Calculated properties

r2SCAN predicts that Sc4MgPdGa2 (R-3m, no. 166) has a volume-normalized absorption cross section of a small nanosphere in water (400–700 nm) of 18 μm²/μm³ and a volume-normalized absorption cross section of a small nanosphere in water (700–1350 nm) of 5.5 μm²/μm³.
r2SCAN predicts that Pd6SnB2 (C2/m, no. 12) has a Drude plasma energy ħΩ_p of 5.71 eV, a root-mean-square Fermi velocity of 7.62 ×10⁵ m/s, a ρλ of 12.0 ×10⁻¹⁶ Ω m², a minimum plasma frequency of 4.97 eV, a highest plasma frequency ω_p in any direction of 6.39 eV and a resistivity scaling figure of merit ρλ for the best axis of 10.1 ×10⁻¹⁶ Ω m².
r2SCAN predicts that Ba2SrNbO6 (P21/c) has a bulk modulus divided by modulus of rigidity of 2.59, a P-wave velocity V_P of 5.26 km/s, a S-wave velocity V_S of 2.66 km/s, a mean sound velocity v_m of 2.98 km/s, a Debye temp. of 349 K and a minimum lattice thermal conductivity κ_min of 0.91 W/(m K).
r2SCAN gives SmRh4B4 (P4_2/nmc, no. 137) an elastic stiffness C11 of 438 GPa, an elastic stiffness C12 of 142 GPa, an elastic stiffness C13 of 148 GPa, an elastic stiffness C33 of 412 GPa, an elastic stiffness C44 of 74.8 GPa and an elastic stiffness C66 of 103 GPa.
r²SCAN+U+rVV10 predicts that RbCoSbCl6 (P312, no. 149) has a μ_0M of 0.13 T.
r2SCAN predicts that Fe2Pd8Sn (C2/m, no. 12) has a modulus of rigidity of 51.3 GPa, an elastic modulus of 140 GPa, a Poisson ratio (ν) of 0.36, a mass per unit volume of 10.9 g cm⁻³, a hydrostatic bulk modulus of 170 GPa and a universal anisotropy index A^U of 1.0.
r²SCAN+rVV10 shifted to the HSE06 gap predicts that SeIBr (Cm) has a refractive index at 589 nm for light polarized at 27° to a of 2.45, a refractive index along the b axis at 589 nm of 2.89 and a RI at 589 nm (31° from the c axis) of 3.67.
r²SCAN+rVV10 gives Fr2Te5 (C2/m, no. 12) a 5s-projected electron count per Te site in the occupied bands of 1.9, an occupied Te 5s band center relative to the valence band maximum of -10.88 eV, a 5p-projected electron count per Te site in the occupied bands of 4.3 and an occupied Te 5p band center relative to the valence band maximum of -2.35 eV.